Calculated properties

According to harmonic transition-state theory on RPBE//rev-vdW-DF2, the reaction Rh(CH2CHCHCH2)(Cp)* + O* → Rh(cyclo[CCHCHCHCH])(CH2CHCHCH2)* + OH* on Rh(211) (remark: an adsorbate's ring lies on the surface, and has nearly left its metal; DFT didn't follow the whole path) has a log10 of the backward rate constant in s⁻¹ (300 °C, per site at unit coverages) of -11.1.

According to rev-vdW-DF2, the band of the bend of OH bonded to Si (the higher in wavenumber of 2 such; one mode per cell) at the reacting site before the step Zn-O-H* + Hf(NMe2)4 → Zn-O-Hf(NMe2)3* + HNMe2 (earlier: ZnMe2 binds at O-H and loses Me as CH4, then H2O replaces the grafted group's Me with OH, releasing CH4) on hydroxylated (101) face of α-cristobalite SiO2 with 4.9 OH nm⁻² present as single silanols (slab model with a cell area of 1.6 nm²) (remark: such values missed their lab check in r2SCAN+rVV10) has a harmonic wavenumber of 1127 cm-1.

According to HSE06-D3(BJ)//r2SCAN+rVV10, the reaction N-H* + WF6 → N-WF5* + HF (first ligand exchange) on (10-10) face of β-Si3N4 bearing 4.5 NH2 and 4.5 NH per 100 Å² (computational cell spanning 1.32 nm^2) has a computed gap of the thin slab with its surface states (before the step) of 4.67 eV, a highest occupied level of the slab (before the step, relative to vacuum) of -5.52 eV and a lowest unoccupied level of the slab (before the step, relative to vacuum) of -0.85 eV.

At the optB88-vdW on rev-vdW-DF2 geometries level, an ordered monolayer of the silanetriol C8H20O3Si (O-H* + R-Si(OH)3 → O-Si(OH)2R* + H2O, R = octyl) on hydroxylated α-Al2O3(1-102) (terminal OH: 4.1 per nm², bridging OH: 4.1 per nm²) (areal density 4.11 nm⁻², 1-molecule supercell) (remark: not checked against measurements; the silanes aren't cross-linked; protons moved, so the layer isn't quite the equation's product) shows a reaction energy per molecule (from the uncoated surface and the gas, negative if favourable) of -2.69 eV.

According to G0W0@ωB97X-D3(BJ)//ωB97X-D3(BJ), gaseous ZnCl2(thf) (name: dichloro(tetrahydrofuran)zinc) (remark: not checked against measurements) has a binding energy of occupied level 20 (counted from the highest, with levels of like energy grouped) of 24.0 eV, a binding energy of occupied level 21 (counted from the highest, with levels of like energy grouped) of 24.5 eV, a binding energy of occupied level 22 (counted from the highest, with levels of like energy grouped) of 25.8 eV and a binding energy of occupied level 23 (counted from the highest, with levels of like energy grouped) of 33.3 eV.

According to HSE06 on r2SCAN geometries, an O atom (bonded to 1 Ga and 2 Zn; 2.81 Å from the defect) at interstitial H (charge +1; as a hydroxyl; nearest metals Ga at 2.3 Å, Zn at 2.4 Å, Ga at 2.4 Å, Ga at 2.6 Å and Zn at 2.7 Å) in amorphous Ga-Zn mixed oxide with a molar Ga-to-Zn ratio of 1:2 (remark: such values missed their lab check; a learned potential made the glass) has a quadrupole coupling C_Q of ¹⁷O of 4.89 MHz.

According to DD-r2SCAN, the (v_Ga + Ca_Ga) complex in gallium nitride (total magnetization (μB): 2 for q = +2, 1 for q = +1) (remark: the same atoms are lower as another defect; such values missed their lab check) has a vertical emission energy if radiative (electron capture at charge +2) of 2.29 eV and a vertical photoionization energy (hole release from charge +2) of 1.40 eV.

At the DFT (r2SCAN) level, a Ga atom (bonded to 5 O; to 4 O without the defect; 2.87 Å from the defect) at interstitial H (charge +1; as a hydroxyl; nearest metals Zn at 2.6 Å, Ga at 2.8 Å, In at 2.8 Å, In at 2.8 Å and Ga at 2.9 Å) in amorphous mixed oxide of indium, gallium and zinc in the atomic proportions 2:1:3 (remark: such values missed their lab check; a learned potential made the glass; includes a lasting rearrangement of the glass) shows a quadrupole coupling C_Q of ⁷¹Ga of 21.2 MHz and a field-gradient asymmetry η of 0.41.